Computed values

crystal, functional, W-N distance (reacting bond in the first reactant) [Å], W-N Mayer bond order (reacting bond in the first reactant), Hirshfeld charge on the W in the first reactant [e], Al-H distance (reacting bond in the second reactant) [Å], Al-H Mayer bond order (reacting bond in the second reactant), Hirshfeld charge on the Al in the second reactant [e]
gas-phase ligand exchange W((CH3)3CN)2(N(CH3)2)2 + AlH3 → WH((CH3)3CN)2(N(CH3)2) + AlH2(N(CH3)2), ωB97X-D3(BJ), 1.97, 1.06, 0.65, 1.59, 0.95, 0.49